| formula | symmetry | case | functional | remark | result |
|---|---|---|---|---|---|
| ordered Sc0.125Al0.875N | Cm | W_Sc defect, alloy with ordered site occupancies | hybrid DFT (HSE06) | - | nearest-neighbour W–N distance, charge state +3 1.86 Å; W off-site displacement, q = +3 0.02 Å; nearest-neighbour W–N distance, charge state +2 1.90 Å; W off-site displacement, q = +2 0.05 Å; nearest-neighbour W–N distance, charge state +1 1.96 Å; W off-site displacement, q = +1 0.14 Å |
| GaAl7N8 | Cm | interstitial W, an ordered alloy | hybrid DFT (HSE06) | - | nearest-neighbour W–N distance, charge state +5 1.83 Å; nearest-neighbour W–N distance, charge state +4 1.98 Å; nearest-neighbour W–N distance, charge state +3 2.10 Å; nearest-neighbour W–N distance, charge state +2 2.08 Å; nearest-neighbour W–N distance, charge state +1 2.21 Å; nearest-neighbour W–N distance, charge state 0 2.21 Å |
| anosovite-type Ta3N5 | - | W_i defect | hybrid DFT (HSE06) | this charge state isn't settled | nearest-neighbour W–N distance, charge state +6 1.97 Å; nearest-neighbour W–N distance, charge state +5 2.11 Å; nearest-neighbour W–N distance, charge state +4 2.14 Å; nearest-neighbour W–N distance, charge state +2 2.17 Å |
| yttrium aluminum nitride YAl3N4 | Cm | W_Y defect, alloy with ordered site occupancies | hybrid DFT (HSE06) | - | nearest-neighbour W–N distance, charge state 0 1.94 Å; W off-site displacement, q = 0 0.24 Å |